Simulation summary

## O_i near the a-Al2O3/a-InGaZn4O7 interface, 2.5 Å into the amorphous InGaZn4O7 from interface 2, bonded to 3 In at charge 0, bonded to 3 In at charge -2
HSE06 hybrid DFT results
remark: one site in one model; the glass itself may hold the carrier; includes a wider rearrangement of the stack; the defect moves or rebonds away from this site; not converged with the cell's size; this method missed its lab check
transition level above valence band of amorphous InGaZn4O7 (0/-2): 1.89 eV
transition level below conduction band of amorphous InGaZn4O7 (0/-2): 0.58 eV
transition level above valence band of amorphous Al2O3 (0/-2): 2.06 eV
transition level below conduction band of amorphous Al2O3 (0/-2): 3.38 eV

## interstitial H near the interface of amorphous HfO2 on amorphous InGaZn4O7, 3.4 Å into the amorphous InGaZn4O7 from interface 1, bonded to 1 O at charge +1, bonded to 2 Zn at charge -1
r2SCAN meta-GGA results
remark: one site in one model; one charge is only metastable; a charge may be bound only by the small cell; the same calculation in HSE06 missed its lab check
transition level above valence band of amorphous InGaZn4O7 (+1/0): 4.21 eV